DFT results

According to DFT-PBEsol, Mg2SnHg2S5 (magnesium tin mercury sulfide) [R3m, #160] has a density of states within about 0.2 eV of the Fermi energy of 0.147 states/eV per atom.
At the DFT-r2SCAN level, Hf3VFe4 intermetallic [P4/mmm, #123] (remark: doubtful) shows a density of states within about 0.2 eV of the Fermi energy of 0.595 states/eV per atom, a spin polarization P close to the Fermi level of 12.84 %, a polycrystalline shear modulus in the Voigt-Reuss-Hill approximation of 70.01 GPa, a polycrystalline Young's modulus (Hill) of 176.7 GPa, a stiffness matrix element C11 of 224.9 GPa and a stiffness matrix element C12 of 47.54 GPa.